Al3W/a-ZrO2 gate stack by r2SCAN with HSE06 band edges (remark: a learned potential made the glass; doubtful) => hole Schottky barrier 4.24 eV
orthorhombic LaYO3 (001) grown on cubic DyNiSb (110) by r2SCAN+rVV10 => ideal work of separation 1.96 J/m², shortest distance across the interface 2.12 angstrom, interface dipole Δ -1.06 eV
cubic Al (100) contact to tetragonal BaHfN2 (001) by r2SCAN+rVV10 with HSE06 band edges (remark: this method failed a lab check: a barrier's change between two metals on one substrate) => electron Schottky barrier 1.64 eV, hole Schottky barrier 0.502 eV
cubic Sc3InN (100) grown on orthorhombic Cr3C2 (001) by r2SCAN+rVV10 => ideal work of separation 3.12 J/m², shortest distance across the interface 2.15 angstrom, Φ(Sc3InN) − Φ(Cr3C2) -1.45 eV